First-principles data

optB88-vdW on rev-vdW-DF2 geometries predicts that an ordered monolayer of the phosphonic acid C12H27O3P (R-PO(OH)2 → RPO3H* + ½ H2, R = dodecyl) on bare CoSi2(111), ending in a Si-Co-Si trilayer (3.28 molecules per nm², 2 per cell) (remark: not checked against measurements) has a ΔE_rxn per molecule (vs uncoated surface + gas, negative if favourable) of -3.30 eV.